{"formula": "Zr2Fe2GeSi (012)", "sg": "Pmma", "xc": "r2SCAN meta-GGA", "surface energy γ [J/m²]": 2.14}
{"formula": "rocksalt lanthanum monoxide (100)", "sg": "Fm-3m", "xc": "r2SCAN meta-GGA", "surface energy γ [J/m²]": 0.85}